{"formula": "Ni2Cu3", "sg": "C2/m", "xc": "LDA", "remark": "doubtful: it includes the strain energy of another functional's geometry", "E_f [eV/atom]": 0.01}
{"formula": "In3ScO6", "sg": "R3", "xc": "LDA", "remark": "doubtful: it includes the strain energy of another functional's geometry", "E_f [eV/atom]": -2.39}
{"formula": "InSe", "sg": "Pnnm", "experiment": "InSe (rhombohedral, R3m): formation enthalpy = -118 kJ/mol, or -0.6115 eV/atom (298 K)", "xc": "PET-OMAD-S+D3(BJ) (machine-learned potential)", "E_f [eV/atom]": -0.46}
{"formula": "AlGa7N8", "sg": "P3m1", "xc": "PET-MAD-S 1.6+D3(BJ) (machine-learned potential)", "E_f [eV/atom]": -0.85}
{"formula": "1T-tin diselenide", "sg": "P-3m1", "case": "two-dimensional crystal, 1L nanosheet", "xc": "r2SCAN", "remark": "doubtful: it includes the strain energy of another functional's geometry", "E_f [eV/atom]": -0.42}
{"formula": "ε-AuSn2", "experiment": "formation enthalpy = -10.14 kcal/mol, or -0.1466 eV/atom (298.15 K)", "xc": "r2SCAN+rVV10", "remark": "doubtful: it includes the strain energy of another functional's geometry", "E_f [eV/atom]": -0.10}
{"formula": "BiSbAsPO8", "sg": "Pm", "xc": "PBEsol", "E_f [eV/atom]": -1.64}
{"formula": "GeSiN2O", "sg": "P2_1", "xc": "PBE", "E_f [eV/atom]": -1.09}
{"formula": "TiCoSi", "sg": "P-62m", "xc": "r2SCAN", "remark": "doubtful: it includes the strain energy of another functional's geometry", "E_f [eV/atom]": -0.74}
{"formula": "WMoN2", "sg": "P3m1", "xc": "PBE", "remark": "doubtful: it includes the strain energy of another functional's geometry", "E_f [eV/atom]": -0.27}
{"formula": "PdTa2S4Te2", "sg": "Cm", "xc": "PBE+D3(BJ)", "E_f [eV/atom]": -0.73}
{"formula": "Mg2CuAuF6", "sg": "Fm-3m", "xc": "PET-MAD-S 1.6 (machine-learned potential)", "E_f [eV/atom]": -2.47}